[r2SCAN] Sc2PtGa3 (Fmmm): avg. Bader charge (Sc) = 1.57 e, avg. Bader charge (Pt) = -1.77 e, avg. Bader charge (Ga) = -0.45 e
[r2SCAN] Sc6RuIn5 (Cmmm): avg. Bader charge (Sc) = 1.39 e, avg. Bader charge (Ru) = -2.14 e, avg. Bader charge (In) = -1.25 e
[r2SCAN] Mg2Co3Si (R-3m): avg. Bader charge (Mg) = 1.59 e, avg. Bader charge (Co) = -0.84 e, avg. Bader charge (Si) = -0.68 e
[r2SCAN] NaCeVO5 (C2/c): avg. Bader charge (Na) = 0.91 e, avg. Bader charge (Ce) = 2.43 e, avg. Bader charge (V) = 2.26 e, avg. Bader charge (O) = -1.12 e